Calculated properties

diamond cubic Si in Fd-3m, C on Si's site next to interstitial C, charge -1, spin 1/2, about C2v symmetry, nucleus: Si with 4 Si at 2.35 to 2.36 Å, 9.24 Å from the atom with the most spin, mean of 4 alike / PBEsol on HSE06 geometries / Voronoi atomic spin population ρ 0.003 electrons
α-quartz SiO2, substitutional As on the Si site (As(Si)), charge 0, spin 1/2, about C2 symmetry, nucleus: Si with 4 O at 1.61 to 1.62 Å, 4.73 Å from the atom with the most spin, mean of 2 alike / DD-PBE0 on HSE06 geometries (remark: this charge is never the stable one) / Voronoi atomic spin population ρ 0.000 electrons
4H-SiC in P6_3mc, substitutional O on the C site (O(C)), 4H polytype, charge +1, spin 1/2, on the hexagonal site of C, about Cs symmetry, nucleus: Si with 4 C at 1.87 to 1.89 Å, 2.89 Å from the atom with the most spin, mean of 2 alike / PBEsol on HSE06 geometries / Voronoi atomic spin population ρ 0.027 electrons
β-Si3N4 in P6_3/m, Fe at an interstitial site (Fe(i)), charge 0, spin 1, about S6 symmetry, nucleus: Si with 4 N at 1.73 to 1.75 Å, 2.77 Å from the atom with the most spin, mean of 6 alike / r2SCAN on HSE06 geometries / Voronoi atomic spin population ρ -0.015 electrons
HfO2 in Pca2_1, vacant O site (Va(O)), charge -1, spin 1/2, on the O site with 4 Hf at a mean 2.18 Å, about C1 symmetry, nucleus: Hf with 6 O at 2.10 to 2.22 Å, 3.31 Å from the atom with the most spin / r2SCAN on HSE06 geometries (remark: the electron may be partly the host's own) / Voronoi atomic spin population ρ 0.167 electrons